rev-vdW-DF2 run on SiClI surface species on a CoSi2(111) slab with silicon termination (remark: this method missed its lab check) finished: formation energy referenced to gas-phase HCl, SiH4, HI and H2 = -2.48 eV
r2SCAN+rVV10//rev-vdW-DF2 run on cyclo[CH2CH2CH2CH2CH] adsorbed on MoSi2(112), tetragonal polymorph, Si-terminated (remark: the same calculation in rev-vdW-DF2 missed its lab check) finished: energy of formation from CH4(g) and H2(g) = 3.15 eV
optB88-vdW//rev-vdW-DF2 run on Si(CH3)(OH)* on Mo(110) (remark: the same calculation in rev-vdW-DF2 missed its lab check) finished: formation energy referenced to gas-phase CH4, SiH4, H2O and H2 = -2.01 eV
r²SCAN run on F_i defect in amorphous In-Ga oxide, cation ratio In:Ga = 3:1, site where it relaxes to a fluoride ion in the -1 charge state, F coordinated to two In (2.13, 2.22 Å) and one Ga (2.33 Å), Fermi level at the CBM, referenced to ½F2 (remark: a learned potential made the glass; not checked against measurements; one site in one model) finished: E_f (q = -1) = -2.83 eV
r²SCAN run on substitutional chlorine impurity (Cl_O) in amorphous In-Ga-Zn-O of composition In:Ga:Zn = 1:1:4, O site, d(O–Zn) = 1.97, 1.97 Å and d(O–In) = 2.08, 2.48 Å in the defect-free cell, EF = E_CBM, chemical potentials from ½Cl2 and ½O2 (remark: a learned potential made the glass; not checked against measurements; one site in one model; in a larger cell the conduction band may take its electrons; includes a lasting rearrangement of the glass) finished: E_f (q = -1) = 3.39 eV
RPBE//rev-vdW-DF2 run on CH3C(CH)N surface species on a Mo3Si(110) slab with silicon termination (remark: the same calculation in rev-vdW-DF2 missed its lab check) finished: formation energy E_f with respect to gaseous CH4, NH3 and H2 = 3.69 eV
r2SCAN+rVV10//rev-vdW-DF2 run on Ti(cyclo[CCHCHCHCH]) adsorbed on Si-terminated C54-TiSi2(111) precovered with 2.2 Ti(Cp) per nm², 1.82 nm² surface supercell (remark: the same calculation in rev-vdW-DF2 missed its lab check on clean surfaces) finished: ΔEf (vs. Ti(s), CH4(g), H2(g)) = 5.37 eV
optB88-vdW//rev-vdW-DF2 run on Ni(Me-amd) adsorbed on Al/Ni-terminated NiAl(110) precovered with 4.3 CN per nm², 0.94 nm² cell, Me-amd: N,N'-dimethylacetamidinate (remark: the same calculation in rev-vdW-DF2 missed its lab check on clean surfaces; the surface itself rearranges; the search may have missed a lower arrangement of the layer) finished: ΔE_form (ref. Ni(s), CH4(g), NH3(g), H2(g)) = 2.95 eV, change in adsorption energy relative to the clean surface (positive = weaker binding) = -0.72 eV
RPBE//rev-vdW-DF2 run on CoH adsorbed on Co(0001) (remark: the same calculation in rev-vdW-DF2 missed its lab check; some starts fell apart, so it may be short-lived) finished: formation energy referenced to solid cobalt and H2 gas = 0.85 eV
HISS run on nitrogen substituting for oxygen in amorphous indium zinc oxide with In:Zn = 5:1, n-type limit (EF at the CBM), chemical potentials set by ½N2 and ½O2, original first shell of the O site: Zn at 2.07 Å, In at 2.16, 2.19 and 2.33 Å (remark: a learned potential made the glass; not checked against measurements, and a related check on crystals missed; a single hole may be bound too weakly; one site in one model) finished: E_f (q = 0) = 5.09 eV
DD-PBE0 run on interstitially incorporated O2 molecule in amorphous InGaZnO4 prepared by melt quenching at 3 K/ps, site next to a void, relaxing at q = 0 to triplet O2 with no O–metal bonds, Fermi level at the CBM, referenced to gas-phase O2 (remark: a learned potential made the glass; not checked against measurements, and a related check on crystals missed; without dispersion; one site in one model) finished: E_f (q = 0) = 1.19 eV, E_f (q = -1) = 0.40 eV, E_f (q = -2) = -0.75 eV
optB88-vdW//rev-vdW-DF2 run on cyclo[CH(SiCl2)CHCHCHCH] adsorbed on Si-terminated NiSi2(111) (remark: the same calculation in rev-vdW-DF2 missed its lab check) finished: formation energy referenced to gas-phase HCl, SiH4, CH4 and H2 = 2.39 eV
RPBE//rev-vdW-DF2 run on PF surface species on a RuAl(100) slab with aluminum termination (remark: the same calculation in rev-vdW-DF2 missed its lab check; some starts fell apart, so it may be short-lived) finished: formation energy E_f with respect to gaseous HF, PH3 and H2 = -0.86 eV
RPBE//rev-vdW-DF2 run on TiH(CH3)Cl2 surface species on an Al3Ti(110) slab with aluminum termination (remark: the same calculation in rev-vdW-DF2 missed its lab check) finished: ΔE_form (ref. Ti(s), CH4(g), HCl(g), H2(g)) = -2.78 eV
HSE06 (relaxed in HSE06) run on substitutional fluorine impurity (F_O) in amorphous In-Ga-Zn-O of composition In:Ga:Zn = 5:1:6, at an O site originally bonded to Zn at 1.97 Å, In at 2.05 Å, In at 2.12 Å, Zn at 2.33 Å, Fermi level at the conduction band minimum, against ½F2 and ½O2 (remark: a learned potential made the glass; not checked against measurements; one site in one model) finished: E_f (q = +1) = -1.29 eV
RPBE//rev-vdW-DF2 run on CH3C(O)2CHC(CH)O* on Ru(10-15) (remark: the same calculation in rev-vdW-DF2 missed its lab check) finished: formation energy E_f with respect to gaseous CH4, H2O and H2 = 7.14 eV